crystal	space group	case	method	remark	result
Sr2VN3	C2/c	at 600 K	r2SCAN	-	lattice thermal conductivity (a) 1.5 W/(m K); lattice thermal conductivity (b) 0.95 W/(m K); lattice thermal conductivity (c) 1.1 W/(m K)
LaMoN3	R3c	at 600 K	r2SCAN	-	cubic forces at classical thermal displacements percent of harmonic 20; four phonon percent of heat carrying phonons scattering 11; tunnelling percent of conductivity 23
Sc₃Zr₅N₈	R-3m, No. 166	-	r2SCAN	-	resistivity at 300 K (a) 16 μΩ cm; resistivity at 300 K (c) 17 μΩ cm
SrAlSiN₃	P2₁, No. 4	-	r2SCAN	signs depend on the cell's orientation	Pockels coefficient (r22) 1.57 pm/V; Pockels coefficient (r61) -0.43 pm/V; Pockels coefficient (r41) 0.26 pm/V; Pockels coefficient (r63) 0.25 pm/V; Pockels coefficient (r52) 0.21 pm/V; Pockels coefficient (r32) 0.18 pm/V
La₂CuAlS₅	Cmc2₁, No. 36	at a temperature of 300 K	r2SCAN	-	lattice thermal conductivity 1.8 W/(m K); isotopically pure lattice thermal conductivity 1.8 W/(m K); lattice thermal conductivity in 100 nm grains 1.4 W/(m K); lattice thermal diffusivity 1.0 mm²/s; isochoric heat capacity 1.78 MJ/(m³ K); heat capacity weighted anharmonic linewidth percent of frequency 2.6
Ga₅P₃Se₃	Pmm2, No. 25	at a temperature of 600 K	r2SCAN	-	lattice thermal conductivity within one 100 nm grain (a) 5.1 W/(m K); lattice thermal conductivity within one 100 nm grain (b) 2.0 W/(m K); lattice thermal conductivity within one 100 nm grain (c) 2.6 W/(m K)
FeOTe	Pmma, No. 51	-	r²SCAN+rVV10	-	magnetic moment 0.00 μB per atom
Ba₂LaO₃	Immm, No. 71	-	r2SCAN	may be too low, without LO-TO splitting	highest phonon frequency 344 cm-1
Ba3BiN	P63/mmc	Ba 3d core level, reference: barium, in space group 229	r2SCAN	-	binding energy from the valence band top 779.59 eV; binding energy shift -0.91 eV; initial state part of the shift -1.63 eV; screening part of the shift 0.72 eV
BiInS₃	Ama2, No. 40	-	r²SCAN+rVV10	has imaginary modes	most imaginary phonon frequency -13 cm-1; highest phonon frequency 303 cm-1; highest longitudinal phonon frequency at gamma 299 cm-1
niobium iron antimonide half-Heusler	-	-	r2SCAN	-	largest Pockels coefficient 2.41 pm/V; largest n3r 249 pm/V; largest n3r over the permittivity along the field 6.10 pm/V; refractive index 4.695
V2(PO4)3	P-1	-	r²SCAN+U	-	rms displacement along one axis at 298 K (V) 0.068 Å; rms displacement along one axis at 298 K (P) 0.069 Å; rms displacement along one axis at 298 K (O) 0.103 Å